Q: What does PBEsol on HSE06 geometries give for Br at the O position (Br_O) in monoclinic HfO2 (charge 0, spin 1/2, on the O site with 3 Hf at a mean 2.08 Å, about C1 symmetry, nucleus: Hf with 7 O at 2.05 to 2.26 Å, 5.48 Å from the atom with the most spin)?
A: The net spin on the atom (in its Voronoi cell) is 0.007 electrons.

Q: What does r2SCAN on HSE06 geometries give for the Si self-interstitial (Si_i) in 3C-SiC (3C polytype, charge +2, spin 1, about C3v symmetry, nucleus: C with 4 Si at 1.87 to 1.91 Å, 4.74 Å from the atom with the most spin, mean of 6 alike) (remark: the ground state is unsure; the cell is far too small for this state)?
A: The net spin on the atom (in its Voronoi cell) is 0.006 electrons.